{"compound": "tetragonal GaAl3P2N2", "space_group": "I4/mmm", "method": "RPA@r2SCAN", "formation energy per atom [eV atom⁻¹]": -0.16}